Compound, Functional, Absorption of a small sphere in water (400 to 700 nm) [μm²/μm³], Absorption of a small sphere in water (700 to 1350 nm) [μm²/μm³]
rock-salt cerium mononitride, r2SCAN, 13, 14